crystal  system  functional  remark  result
amorphous gallium-zinc oxide (1:5 Ga:Zn)  Zn atom (neighbours O at 1.95, 1.96 and 1.97 Å; nearest metal Ga at 2.68 Å; 4.86 Å from the defect) at an O vacancy holding one H (charge 0; as H on metal; the missing O was bonded to 1 Ga and 2 Zn; nearest metals Zn at 1.8 Å, Zn at 2.1 Å, Zn at 2.7 Å, Ga at 2.7 Å and Zn at 2.8 Å)  HSE06 on r2SCAN geometries  a learned potential made the glass; this form is never the stable one in HSE06  net s spin on the atom (in its PAW sphere) 0.061 electrons; net p spin on the atom (in its PAW sphere) 0.054 electrons; net d spin on the atom (in its PAW sphere) 0.006 electrons
amorphous Ga-Zn oxide (Ga:Zn = 1:2)  Ga atom (neighbours O at 1.83, 1.83 and 1.84 Å; nearest metal Zn at 2.91 Å; 1.91 Å from the defect) at an O vacancy (charge +1; the missing O was bonded to 3 Ga and 1 Zn; nearest metals Ga at 1.7 Å, Ga at 1.9 Å, Ga at 2.3 Å, Zn at 2.4 Å and Ga at 3.1 Å)  r2SCAN  a learned potential made the glass; this form is never the stable one in HSE06  net s spin on the atom (in its PAW sphere) 0.022 electrons; net p spin on the atom (in its PAW sphere) 0.052 electrons; net d spin on the atom (in its PAW sphere) 0.014 electrons
amorphous In-Ga oxide (In:Ga = 1:5)  O atom (neighbours Ga at 1.82 Å (which has 3 O), Ga at 1.88 Å (4 O), Ga at 2.00 Å (5 O); 1.69 Å from the defect) at an O vacancy holding one H (charge 0; as H on metal; the missing O was bonded to 3 Ga; nearest metals Ga at 1.9 Å, Ga at 1.9 Å, Ga at 2.5 Å, Ga at 3.3 Å and Ga at 3.5 Å)  LAK on r2SCAN geometries  a learned potential made the glass; this form is never the stable one in HSE06  net s spin on the atom (in its PAW sphere) 0.008 electrons; net p spin on the atom (in its PAW sphere) 0.083 electrons
amorphous oxide with a metal composition of In:Ga:Zn = 1:1:2  O atom (neighbours Zn at 1.99 Å (which has 5 O), In at 2.15 Å (6 O), In at 2.16 Å (5 O); 3.19 Å from the defect) at an O vacancy with one H 3.6 Å away (charge 0; as H on metal; the missing O was bonded to 1 In, 1 Ga and 2 Zn; the metals nearest to the vacant site are In at 2.0 Å, In at 2.0 Å, Zn at 2.1 Å, Ga at 2.6 Å and Zn at 3.3 Å)  HSE06 on r2SCAN geometries  a learned potential made the glass; it may ionize in a larger cell; this form is never the stable one in HSE06  net s spin on the atom (in its PAW sphere) 0.006 electrons; net p spin on the atom (in its PAW sphere) 0.035 electrons